DFT results

crystal; symmetry; system; theory; remark; result
aqueous-phase [Fe(C2H8NO)2(OH)2(H2O)2]3+; -; "octahedral, sextet, ligand bound by 2 alcohol OH, protonated at amine N ×2 and coordinated alcohol O ×2; ligand, in any protonation state: ethanolamine"; ωB97M-V/SMD//B3LYP-D4 with no outer waters; -; "lowest Wiberg bond order from Fe to the ligand's alcohol OH 0.14; highest Wiberg bond order from Fe to the ligand's alcohol OH 0.20; WBI_min(Fe–OH) 0.53; Fe–OH Wiberg bond order (highest value) 0.54; lowest Fe–H2O bond order (Wiberg) 0.16; maximum Fe–OH₂ Wiberg bond index 0.20"
an adatom of Ti on free-standing monolayer 1T-ZrSe2; -; -; dielectric-dependent range-separated hybrid r²SCAN; "its spin or shape changed in this method; such values missed their lab check"; "(-/2-) CTL above the VBM 1.72 eV; (-/2-) CTL below the CBM 0.10 eV; ε(-1/-2) − E_vac -4.78 eV"
interstitial H in non-crystalline In-Zn oxide of metal ratio In:Zn = 1:2; -; charge +1, as a hydroxyl whose O is bonded to In at 2.12 Å, In at 2.14 Å, with the next O 1.82 Å from H; r2SCAN; "a learned potential made the glass; this method's wavenumbers just missed their lab check"; "harmonic O–H stretch wavenumber 3457 cm-1; oxygen–hydrogen bond length 0.978 Å; Bader charge of H 0.60 e"
amorphous In-Ga-Zn-O (In:Ga:Zn = 5:1:6); -; "O atom (bonded to 2 In and 1 Zn; to 2 In and 2 Zn without the defect; 2.92 Å from the defect) at an O vacancy holding two H (charge +2; as one H on metal and a hydroxyl; the missing O was bonded to 2 In and 1 Ga; nearest metals Ga at 1.7 Å, In at 2.1 Å, Zn at 3.2 Å, In at 3.3 Å and Zn at 3.4 Å)"; r2SCAN; "such values missed their lab check; a learned potential made the glass"; "electric quadrupole coupling constant C_Q of the O-17 nucleus 4.11 MHz; η_Q 0.75"
amorphous ternary oxide containing indium and zinc in a mole ratio of 1 to 1; -; "O atom (bonded to 3 In and 1 Zn; 3.05 Å from the defect) at an O vacancy holding one H (charge +1; as H on metal; the missing O was bonded to 1 In and 3 Zn; nearest metals Zn at 1.9 Å, Zn at 2.0 Å, Zn at 2.1 Å, Zn at 2.7 Å and In at 3.0 Å)"; HSE06 on r²SCAN geometries; "such values missed their lab check; a learned potential made the glass; includes a lasting rearrangement of the glass; the sign means little, as η is near 1"; electric quadrupole coupling constant C_Q of the O-17 nucleus -2.24 MHz
neutral Na atom interacting with a neutral Br atom in vacuum; -; lowest electronic state found, the interaction energy over the bare nuclei's repulsion; scalar-relativistic r²SCAN; not checked against measurements; "screening function of the repulsive pair potential at 1.8 Å 2.8e-05; screening function of the repulsive pair potential at 2 Å -0.000843"
an O vacancy near the interface of amorphous HfO2 on amorphous In3GaZn2O8; -; 6.4 Å into the amorphous In3GaZn2O8 from interface 1; r2SCAN; "one site in one model; a metastable level in HSE06; the glass itself may hold the carrier; the same calculation in HSE06 missed its lab check"; E_t − E_v (+1/0), a-In3GaZn2O8 1.08 eV
diamond cubic Si; Fd-3m; B on Si's site next to Ge on Si's site, charge -1, C3v symmetry; RPBE at r²SCAN's lattice; -; average B–Si bond length (3 bonds of the defect B, 64-site supercell, single k-point) 2.077 Å
Ca-substituted polar orthorhombic ZrO2 with Ca on 9.38% of cation sites and 4.69% of the O sites vacant to compensate it; -; stress-free, one quasi-random Zr29Ca3O61 cell; LDA; "not checked against measurements; the polar phase is strongly distorted"; "lattice constant a 5.164 Å; b 5.061 Å; lattice parameter c 5.078 Å"
MoOBr* → MoO* + Br* on Mo(110); -; -; rev-vdW-DF2; -; "Mo-Br bond length in the transition state (breaking bond) 3.33 Å; ν_imag of the transition state (magnitude, slab frozen) 54 cm-1; q_ads(TS), net Bader charge -1.31 e; zero-point energy correction to the forward activation energy -0.01 eV"
a-HfO2; -; reaction Hf-O + H2 → Hf-H + H-O of one molecule with one Hf-O bond, at one 1.91 Å bond picked for a low product, with the attacked Hf bonded to 6 O, and the leaving O to 2 Hf at an angle of 140° to the bond; PBE0-D3(BJ) on r²SCAN+rVV10 geometries; "barely checked against measurements; a learned potential made the glass; other bonds change too; probably about 0.2 eV too low, to judge by coupled cluster on molecules; the search is unsure in glasses with a metal; includes the molecule's move from another atom, where it may react more easily; the attacked bond doesn't fully break"; E_act with respect to the molecule's most favorable state next to the bond 0.89 eV
electron-induced loss of a singly charged chlorine cation from gas-phase NbF2Cl leaving neutral NbF2 and 2 free electrons; -; -; ωB97M-V//ωB97X-D3(BJ); not checked against measurements; E_th (thermochemical, 0 K) 17.41 eV
bilayer of WSSe (S-W-Se from the bottom) on MoSSe (Se-Mo-S from the bottom) in AbA BcB stacking; -; sites lettered from the bottom, anions in capitals, strained to a common lattice; LDA; not checked against measurements; "valence band edge E_v relative to the vacuum above the top surface -4.733 eV; CBM vs. vacuum (top surface) -3.924 eV"
bare α-Al2O3(0001); -; ordered monolayer of the carboxylic acid C7H6O2 (R-COOH → RCOO* + H*, R = phenyl, H* on a surface anion), 2.56 molecules per nm², 1 per cell; r²SCAN+rVV10 on rev-vdW-DF2 geometries; "this kind of calculation missed its lab check; such changes were mostly too negative"; coating-induced vacuum level shift without band bending -0.28 eV
neutral Rh atom interacting with a neutral Xe atom in vacuum; -; lowest electronic state found, relative to the separate atoms; scalar-relativistic Hartree-Fock; not checked against measurements; "potential energy of interaction with the atoms 0.35 Å apart 9069.0 eV; potential energy of interaction with the atoms 0.4 Å apart 6280.5 eV; potential energy of interaction with the atoms 0.45 Å apart 4552.2 eV; potential energy of interaction with the atoms 0.5 Å apart 3389.8 eV; potential energy of interaction with the atoms 0.6 Å apart 1935.8 eV; potential energy of interaction with the atoms 0.7 Å apart 1125.2 eV"
TaN/Cu(110) interface with fcc Cu and a thin melt-quenched TaN layer; -; layer of 44 atoms per nm², mean of 2 samples, 108 Å² surface cell; r2SCAN; "not checked against measurements; a learned potential made the layer"; "k∥-conserving fraction of electron reflection 0.18; interband reflection fraction for electrons 0.00"